Calculated properties

At the r2SCAN meta-GGA level, delta-Ni2Al3 in P-3m1 shows a K_0 of 146 GPa.